Calculated properties

| Formula | Space group | System | Method | Remark | Theoretical Eg (direct) [eV] | lab value |
|---|---|---|---|---|---|---|
| CsRbSnF6 | P3m1 | (11-20) surface, 6.2 Å film | HSE | - | 7.562 | - |
| MoSeTe | Pmn21 | sheet, 1 layer | rVV10 | doubtful: the gap is so narrow that the bands may be crossed or inverted | 0.279 | - |
| ordered In0.4Ga0.4Al0.2P (010) surface | Cm | 7.9 Å thick film | B3LYP | - | 2.740 | - |
| SiO2 | - | (0001) film, about 9 Å thick | GGA-PBEsol | - | 3.778 | - |
| GaInMgO4 (11-20) surface | R3m | 6.7 Å thick film | PBE0 | - | 4.131 | - |
| ordered CdS0.5Se0.5 (11-20) surface | P3m1 | 4.2 Å thick film | HSE06@PBE | - | 3.123 | - |
| Hf2S4Se2Zr | C2/m | free-standing 2D crystal, 1L | LDA | - | 0.876 | - |
| In3PAsSb | Cm | (010) surface, 4.4 Å film | LDA | - | 1.562 | - |
| Sb2Se3 | Pnma | sheet, 3 layers | HSE06@PBE | - | 1.337 | bulk Sb2Se3 (Pnma): smallest direct gap 1.22 eV |
| Ba2CaMoO6 | Fm-3m | (110) surface, 8.9 Å film | GGA-PBEsol | - | 1.880 | - |
| MgNbO6Ta | P42nm | - | GGA-PBE | - | 2.494 | - |
| chalcopyrite ZnSiP2 | I-42d | (110) surface, 5.7 Å film | LDA | - | 0.270 | bulk ZnSiP2 (I-42d): smallest direct gap 2.96 eV (300 K, electroreflectance) |